{"compound": "Si-terminated C54-TiSi2(111) with an adlayer of Ti atoms", "system": "1.36 nm² surface supercell", "method": "optB88-vdW//rev-vdW-DF2", "remark": "not checked against measurements; lies above a mixture of thinner and denser layers in rev-vdW-DF2; the program warned about an electronic state", "E_f per adsorbate at 4.4 nm⁻² (average, referenced to bulk Ti) [eV]": -0.12}
{"compound": "the gas-phase dissociative ionization e⁻ + CoF(NH2) → CoF⁺ + NH2 + 2 e⁻", "method": "r2SCAN-D4//ωB97X-D3(BJ)", "remark": "not checked against measurements; an electronic state is unsure", "thermochemical onset at 0 K [eV]": 12.38}
{"compound": "a-InGaZnO4 model prepared by cooling at 270 K/ps", "system": "12 non-hydroxyl O atoms (those within 4 Å of the defect) at interstitial H (charge +1; as a hydroxyl; nearest metals Zn at 2.5 Å, Ga at 2.6 Å, In at 2.6 Å, Zn at 2.9 Å and In at 3.1 Å)", "method": "DFT-r2SCAN", "remark": "not checked against measurements; a learned potential made the glass; without the cell's charged background, about 0.2 eV higher per unit of positive charge", "average initial-state O 1s BE shift vs. the same atoms in the defect-free cell [eV]": 0.04}
{"compound": "(2×1) Si(100) with one chlorine atom chemisorbed on each atom of the surface dimers", "system": "etch step (*Si)2(*SiCl)Si• + SF6(g) → (*Si)2(*SiCl)SiF + SF5(g) (the dangling bond taking F from SF6), 1.18 nm² supercell", "method": "r2SCAN+rVV10", "Δμ⊥ per cell (initial surface → TS, outward positive) [e Å]": 0.01, "Hirshfeld (stockholder) charge of the reacting silicon atom in the activated complex [e]": 0.08, "Hirshfeld (stockholder) charge of the reacting sulfur atom in the activated complex [e]": 0.61, "Hirshfeld (stockholder) charge of the reacting fluorine atom in the activated complex [e]": -0.15, "outward surface dipole change per cell from before to after the step, with any gas-phase product removed [e Å]": -0.07}